Simulation summary

adsorbate-free β-Si3N4(10-10), surface Si atom (bonded to H and 3 N; 0.5 Å above the adsorbate-free surface's top heavy atom) beside reacted SiH4 (split into SiH3 (on N) and H (on Si)), adsorbate coverage of 0.76 per nm² by PBEsol ΔSCF on r2SCAN+rVV10 geometries (remark: its lab check passed, but had no case like this; other products may be lower) => Si 2p3/2 BE (vs. E_vac of the adsorbate-free surface, one-point calibration to experiment) 107.25 eV, Si 2p3/2 BE shift from the substrate signal -0.02 eV
SiH3N(C(CH3)(NCH(CH3)2))(CH(CH3)2) adsorbed on Ni/Si-terminated NiSi(010) (axes b < a < c) by detailed balance with unit sticking on r2SCAN+rVV10//rev-vdW-DF2 (remark: the same calculation in rev-vdW-DF2 missed its lab check on binding energies; a lower, chelated state may have been missed) => base-10 logarithm of the desorption rate constant in s⁻¹ at 200 °C -7.7, base-10 logarithm of the desorption rate constant in s⁻¹ at 300 °C -2.7, base-10 logarithm of the desorption rate constant in s⁻¹ at 400 °C 0.8
surface reaction HCOOH_ads → HCO_ads + OH_ads on Mo(321) with a Cl precoverage of 7.2 × 10¹⁴ atoms/cm², A = 1.11 nm² by harmonic transition-state theory on rev-vdW-DF2 (remark: this method missed its lab check on clean surfaces' barriers; the layer rearranges into a higher form than its reference, and a lower one may exist) => log10(k_1/s⁻¹), forward step, T = 200 °C 8.6, log10(k_1/s⁻¹), forward step, T = 300 °C 9.4, log10(k_1/s⁻¹), forward step, T = 400 °C 9.9
Si(100)-2×1 with the dangling bond of every dimer atom saturated by one F, etch step F2(g) → F (on a further Si) + F (on the site's neighbour Ge and the site's own Si), with the surface's Ge-Si (the named bond) parted (the first reaction of F2 near the Si-Ge back bond of (*Ge)(*Si)(*SiF)SiF; Ge in place of one of the site's Si neighbours), in-plane cell area of 1.18 nm² by r2SCAN+rVV10 (remark: its k-points omit Γ, so the gap may be too wide) => vacuum-aligned HOMO level of the starting slab -6.74 eV, LUMO level of the slab before the etch step (E_vac = 0) -5.31 eV
ZnSe, Se vacancy (V_Se), μ_tot(q = +2) = 0 μB, μ_tot(q = +1) = 1 μB by HSE06 (remark: one charge is never the lowest (negative U); one vibration describes it poorly; such barriers missed their lab check, and real ones can be far lower) => classical activation energy for hole capture at charge +1, from the CC diagram 0.17 eV
(10-10) facet of wurtzite-structure ZnO, bare before replacement of O by 2 F at 4.5 nm⁻², recoil ejection of ZnF from the surface, Zn at z_top − 0.88 Å (z_top = highest atom), ZnF kicked as one unit along the outward normal with its shared ligands, bonded to the surface via 1 Zn-O, 4 Zn-F and 1 F-Zn, A = 1.34 nm², T = 0 K by r2SCAN => average QTAIM charge of the F atoms directly bonded to it before the impulse -0.76 e, average QTAIM charge of the O atoms directly bonded to it before the impulse -1.26 e, average QTAIM charge of the Zn atoms directly bonded to it before the impulse 1.31 e
Cu (space group Fm-3m), brittle cleavage along a (100) sheet of Ag solutes occupying Cu lattice sites, Γ_Ag = 3.92 nm⁻² (1 per 4 primitive 2D cells), cell charge q = 0, cleaved between atomic planes spaced by 1.79 Å by PBEsol on rescaled r2SCAN geometries (remark: not checked against measurements) => change in unrelaxed cleavage energy per Ag atom with respect to the pristine crystal -0.47 eV, maximum traction under rigid separation (estimated at the r2SCAN peak-traction opening) 23.2 GPa, relative change in peak traction compared with the pure crystal, estimated at the r2SCAN peak opening -6.9 %
cobalt at the coincidence-lattice interface between the (110) face of Mo and the (001) face of TiN, substituting on the most open Mo site, one solute atom per 0.84 nm², matched at 12:10 surface cells, rotated by 26.2°, TiN strained by -1.9% and -4.1% by r2SCAN (remark: not checked against measurements; an idealized interface, with no sites tried inside the TiN) => segregation energy ΔE_seg from a bulk Mo substitutional site (negative if bound) -0.20 eV
a-Ga-Zn-O (cation ratio Ga:Zn = 2:1), O atom (bonded to 2 Ga and 1 Zn; 2.56 Å from the defect) at an O vacancy (charge +2; the missing O was bonded to 3 Ga; nearest metals Ga at 2.1 Å, Ga at 2.1 Å, Ga at 2.6 Å, Ga at 2.8 Å and Zn at 2.9 Å) by r2SCAN (remark: such values missed their lab check; a learned potential made the glass) => ¹⁷O quadrupole coupling C_Q (eQV_zz/h) 4.81 MHz, EFG asymmetry parameter η 0.61
rock salt GaN with Li on 12.5% of the cation sites and Ti on 25% of the cation sites, stress-free, one quasi-random Ga30Ti12Li6N48 cell by HSE06 on r2SCAN+rVV10 geometries (remark: this method missed its lab check) => theoretical band-gap energy (counting any defect levels) 1.7 eV
cubic In2O3, Ag dopant on an In site (Ag_In), most favourable atomic arrangement for each defect charge by r2SCAN (remark: not checked against measurements) => relaxation volume in charge state +1 with the Fermi level at the valence band maximum -1.5 Å^3, relaxation volume of the defect with charge +1, electron chemical potential at the CBM 3.9 Å^3
AlAs (space group F-43m), fully relaxed (110)[001] shear deformation by r2SCAN => strain along the plane normal under 1.4% shear 0.0 %, strain along the plane normal under 3.5% shear 0.0 %, strain along the plane normal under 7% shear 0.1 %, strain along the plane normal under 10.5% shear 0.1 %, strain along the plane normal under 14% shear 0.3 %, strain along the plane normal under 17.5% shear 0.6 %
a-Ga-Zn-O (cation ratio Ga:Zn = 1:5), O atom (bonded to 1 Ga and 3 Zn; 2.77 Å from the defect) at interstitial H (charge +1; as a hydroxyl; nearest metals Zn at 2.3 Å, Zn at 2.3 Å, Zn at 2.4 Å, Zn at 2.6 Å and Zn at 2.9 Å) by LAK on r2SCAN geometries (remark: such values missed their lab check; a learned potential made the glass) => ¹⁷O quadrupole coupling C_Q (eQV_zz/h) -3.02 MHz
gaseous HfCl3(hmds), name: (bis(trimethylsilyl)amido)trichlorohafnium by ωB97X-D3(BJ) => shortest Hf–Cl bond length (central atom to ligand) 2.333 Å, longest Hf–Cl distance from the central atom to a ligand 2.355 Å, Hf–N interatomic distance 1.991 Å, minimum Cl-Hf-Cl angle 103 deg, maximum Cl–Hf–Cl valence angle 118 deg, min ∠Cl-Hf-N 106 deg
a free-standing (001) film of 6 cation layers cut from monoclinic (P21/c) HfO2, 2×1 cell, bare, doped with 2 Lu for Hf and 1 O vacancy per 53 Å² cell, dopants in the middle layers by one-shot HSE06 on r2SCAN+rVV10 orbitals and geometries (remark: not checked against measurements; the k-mesh can miss a band edge; 4f levels left out) => IP (surface with the higher vacuum level) 8.18 eV, E_vac − E_VBM at the surface with the lower E_vac 7.99 eV, electron affinity χ on the side with the higher vacuum level 3.31 eV, electron affinity E_ea of the termination with the lower vacuum energy 3.13 eV, theoretical band-gap energy (counting any surface states) 4.9 eV
fluorinated MgO(111), with 13.1 bridging F per nm², recoil ejection of Mg from the surface, outward normal recoil of Mg (3 Mg-O, 3 Mg-F surface bonds, depth 0.96 Å below the top atom), cell area 0.91 nm², 0 K by r2SCAN molecular dynamics (remark: not checked against measurements; it probably has to squeeze past another atom) => threshold recoil energy 16.0 eV, E_th(recoil)/E_removal(frozen atoms) 1.26